DFT results

KTcAs (P4/nmm, tetragonal) was studied in r²SCAN+rVV10, where its bulk modulus equals 25 GPa.